Calculated properties

the gas-phase reaction CoCl2(NCMe) → CoCl2 + MeCN, NCMe: acetonitrile | PBE0-D3(BJ) (remark: this method missed its lab check) | BDE_298 81.9 kJ/mol | reaction entropy ΔSr (298 K, 1 bar) 102 J/(mol K)
gas-phase reaction PPh3 → PPh2 + Ph | PBE0-D3(BJ) (remark: not checked against measurements) | BDE_298 329.0 kJ/mol | reaction entropy ΔSr (298 K, 1 bar) 202 J/(mol K)
gas-phase reaction Mo(PF3)3 → Mo(PF3)2 + PF3 | r2SCAN-D4//PBE0-D3(BJ) (remark: this method missed its lab check; a ground state's spin is unsure) | BDE_298 268.1 kJ/mol
the gas-phase reaction Fe(PF3)4 → Fe(PF3)3 + PF3 | r2SCAN-D4//PBE0-D3(BJ) (remark: this method missed its lab check) | BDE_298 165.4 kJ/mol
the gas-phase reaction MgCpMe → MgCp + Me | ωB97M-V//PBE0-D3(BJ) (remark: not checked against measurements) | BDE_298 283.8 kJ/mol | ΔG (298 K, 1 bar) 241 kJ/mol | ΔG (500 K, 1 bar) 210 kJ/mol | ΔG (700 K, 1 bar) 179 kJ/mol
gas-phase reaction Co(acac)(C2H4)2 → Co(acac)(C2H4) + C2H4, acac: acetylacetonato | ωB97M-V//PBE0-D3(BJ) (remark: this method missed its lab check; a ground state's spin is unsure) | BDE_298 49.6 kJ/mol | ΔG (298 K, 1 bar) 0.0 kJ/mol | ΔG (500 K, 1 bar) -34 kJ/mol | ΔG (700 K, 1 bar) -67 kJ/mol
gas-phase reaction TeH(OEt) → TeH + OEt | PBE0-D3(BJ) (remark: not checked against measurements; spin-orbit coupling is treated only roughly) | BDE_298 186.9 kJ/mol | reaction entropy ΔSr (298 K, 1 bar) 153 J/(mol K)
gas-phase reaction Nb(NtBu)F3 → Nb(NtBu)F2 + F | r2SCAN-D4//PBE0-D3(BJ) (remark: not checked against measurements) | BDE_298 606.1 kJ/mol
gas-phase reaction Cu(acac)(OH2) → Cu(acac) + H2O, acac: acetylacetonato | r2SCAN-D4//PBE0-D3(BJ) (remark: this method missed its lab check) | BDE_298 76.3 kJ/mol
gas-phase reaction NbCl4(OtBu) → NbCl4 + OtBu | CCSD(T)//PBE0-D3(BJ) (remark: not checked against measurements) | BDE_298 346.1 kJ/mol
gas-phase reaction MoCl5 → MoCl4 + Cl | ωB97M(2)//PBE0-D3(BJ) | BDE_298 185.4 kJ/mol
gas-phase reaction GeH3(OH) → GeH2(OH) + H | r2SCAN-D4//PBE0-D3(BJ) | BDE_298 333.2 kJ/mol
gas-phase reaction ScCl2(SMe) → ScCl2 + SMe | CCSD(T)//PBE0-D3(BJ) (remark: not checked against measurements) | BDE_298 358.9 kJ/mol
gas-phase reaction SnCl2(CO) → SnCl2 + CO | ωB97M(2)//PBE0-D3(BJ) (remark: not checked against measurements; a ligand is only loosely held) | BDE_298 15.2 kJ/mol
gas-phase reaction Ge(OH)2 → Ge(OH) + OH | r2SCAN-D4//PBE0-D3(BJ) (remark: not checked against measurements) | BDE_298 438.8 kJ/mol
gas-phase reaction SnH2Et2 → SnH2Et + Et | ωB97M(2)//PBE0-D3(BJ) | BDE_298 276.4 kJ/mol
gas-phase reaction TeH(NHMe) → TeH + NHMe | ωB97M-V//PBE0-D3(BJ) (remark: not checked against measurements; spin-orbit coupling is treated only roughly) | BDE_298 183.8 kJ/mol | ΔG (298 K, 1 bar) 139 kJ/mol | ΔG (500 K, 1 bar) 109 kJ/mol | ΔG (700 K, 1 bar) 80 kJ/mol
gas-phase reaction Cu(hfac)2(NCMe) → Cu(hfac)2 + MeCN, NCMe: acetonitrile, hfac: hexafluoroacetylacetonato | ωB97M(2)//PBE0-D3(BJ) (remark: this method missed its lab check) | BDE_298 43.2 kJ/mol
the gas-phase reaction Cu(OiPr) → Cu + OiPr | ωB97M-V//PBE0-D3(BJ) (remark: not checked against measurements) | BDE_298 258.9 kJ/mol | ΔG (298 K, 1 bar) 221 kJ/mol | ΔG (500 K, 1 bar) 194 kJ/mol | ΔG (700 K, 1 bar) 167 kJ/mol
gas-phase reaction Ru(C6H6)(dmbd) → Ru(dmbd) + C6H6, dmbd: 2,3-dimethylbutadiene | ωB97M-V//PBE0-D3(BJ) (remark: not checked against measurements; unsure, as CCSD(T) disagrees) | BDE_298 296.2 kJ/mol | ΔG (298 K, 1 bar) 242 kJ/mol | ΔG (500 K, 1 bar) 205 kJ/mol | ΔG (700 K, 1 bar) 169 kJ/mol
gas-phase reaction ZnH(SH) → ZnH + SH | PBE0-D3(BJ) (remark: not checked against measurements) | BDE_298 354.7 kJ/mol | reaction entropy ΔSr (298 K, 1 bar) 131 J/(mol K)
gas-phase reaction BF3(AsH3) → BF3 + AsH3 | PBE0-D3(BJ) (remark: this method missed its lab check; a ligand is only loosely held) | BDE_298 7.5 kJ/mol | reaction entropy ΔSr (298 K, 1 bar) 102 J/(mol K)
gas-phase reaction CH2Br2 → CH2Br + Br | CCSD(T)//PBE0-D3(BJ) | BDE_298 269.3 kJ/mol
gas-phase reaction AlMe2Ph → AlMe2 + Ph | r2SCAN-D4//PBE0-D3(BJ) (remark: not checked against measurements) | BDE_298 361.5 kJ/mol